Simulation summary

formula & space group & system & method & result \\
\hline
monoclinic LaBiO$_{4}$ & C2/c & W atom occupying a Bi lattice site, host decomposition products as atomic reservoirs & r²SCAN with HSE06 band edges & formation energy (E$_{F}$ = E$_{g}$/2) -0.43 eV \\
orthorhombic Pt$_{4}$SnSb$_{3}$ & Pmm2 & - & r2SCAN & position of the lowest plasmon resonance 15.80 eV \\
orthorhombic Pd$_{3}$ScO$_{6}$ & Cmmm & - & r2SCAN & E(best non-AM order) − E(best AM order) 1.7 meV per magnetic atom \\
hexagonal AuSb & P6$_{3}$/mmc & - & r2SCAN & electric field gradient V$_{zz}$ at Au -5.67 ×10²¹ V/m²; EFG asymmetry (Au) 0.00; magnitude of the Au quadrupole coupling constant 75.0 MHz; highest-frequency Au NQR line 37.5 MHz \\